GeSi2 (space group I-4m2), neutral V(Ge) defect, 30 atoms per supercell | DFT-PBEsol | average displacement of first-nearest-neighbor atoms away from the defect site: -0.446 Å | largest displacement magnitude among host-lattice atoms: 0.550 Å